| Crystal | Symmetry | System | Method | V(host + one As atom) − V(host) [Å^3] | Change in total magnetic moment of the cell on adding one As atom [μB] |
|---|---|---|---|---|---|
| Ga2SiTe | I-42d | interstitial As | r2SCAN+rVV10 | 25.0 | 1 |